At the LDA level, Mo4Ir3Pt (Cmm2) (remark: doubtful: it includes the strain energy of another functional's geometry) shows a heat of formation of -0.36 eV atom⁻¹.